C6H10N8O8Zn3 in P21/c by r²SCAN+rVV10 => elastic stiffness C46 5.8 GPa